First-principles data

HfNF2 adsorbed on Hf/N-terminated HfN(100); rev-vdW-DF2; shortest Hf–N bond length between adsorbate and surface 2.09 Å; minimum Hf-Hf bond length between adsorbate and surface 3.00 Å; shortest F–Hf bond length between adsorbate and surface 2.22 Å; shortest N–Hf bond length between adsorbate and surface 2.01 Å; Hf–F bond length in the adsorbate 2.09 Å; Hf–N bond length in the adsorbate 1.87 Å